[r2SCAN meta-GGA] monoclinic HfO2 [P21/c, No. 14], gold atom occupying a hafnium lattice site, spin magnetic moments of 1 and 0 μB in charge states -2 and -3, respectively (remark: it has rearranged away from the named sites; the host also self-traps holes; such energies were too low in their lab check): vertical emission energy if radiative (hole capture at charge -3) = 0.89 eV, vertical photoionization energy (hole release from charge -2) = 4.37 eV